1. AgGaP2S6 in #5: HSE06+D3 onset of strong absorption (10 per μm) 3.862 eV, reflectance at 589 nm 19.86 %, refractive index at 589 nm 2.608, extinction coefficient at 589 nm 0.000, refractive index at 193 nm 2.788, extinction coefficient at 193 nm 1.264
2. Mg3S2Se in #9, V_S (q = 0) (site 2 of 2), 48-atom cell, from the pure elements: MACE-MPA-0 (machine-learned potential) formation energy 4.60 eV
3. Ca2Zn2In in #127: r2SCAN meta-GGA density of states within about 0.4 eV of the Fermi level 0.541 states/eV per atom
4. Sc6WSb2 in P31m, neutral Sc vacancy (11-fold site), 27-atom cell, from the pure elements: SevenNet-l3i5 (machine-learned potential) formation energy 1.73 eV
5. Li2BaMg2Si2 in R-3m, Cd substituting for Li, 1 in 14: HSE06 hybrid DFT density of states within about 0.4 eV of the Fermi level 0.117 states/eV per atom
6. ZrTa3C4 in #166: r2SCAN meta-GGA density of states within about 0.4 eV of the Fermi level 0.283 states/eV per atom
7. Fe2Pt2Ni3(001) surface in #139, 12.4 Å film: BLYP+SOC magnetic moment 1.15 μB/atom
8. Pt5Al(110) surface in #12, 10.9 Å film: DFT (PBEsol) surface energy 2.11 J/m2
9. V6BC3 in #12: DFT (PBEsol) formation energy -0.51 eV/atom
10. Mo3IrPtAl3 in #146, V_Ir (q = 0), 32-atom cell: r2SCAN meta-GGA mean outward shift of the defect site's first shell of neighbours 0.031 Å, largest shift of a host atom 0.346 Å
11. Zr2Ni2GaSb in #43, Ta_Zr, 1 in 8: r2SCAN meta-GGA computed widest gap near the Fermi level 0.736 eV, computed gap between filled and empty levels 0.000 eV
12. ZrRu2Si2 in #139: PBEsol+DMFT largest lasting moment of a d shell in the paramagnet 0.000 μB, largest instantaneous moment of a d shell 1.417 μB, mass enhancement of the quasiparticles 1.069
13. ScHf2Ga9 in #123, Ga_Sc (q = 0), 48-atom cell, from the pure elements: r2SCAN meta-GGA formation energy 3.47 eV
14. Pd2CuIn(100) surface in #139, 8.1 Å film: r2SCAN+SOC work function 4.45 eV
15. Ti3Rh6SnGe2 in Immm: r2SCAN meta-GGA formation energy -0.81 eV/atom
16. ZnFePO5 in P-1, neutral Fe vacancy (site 2 of 2), 32-atom cell: r2SCAN+rVV10 computed widest gap near the Fermi level 0.956 eV, computed gap between filled and empty levels 0.956 eV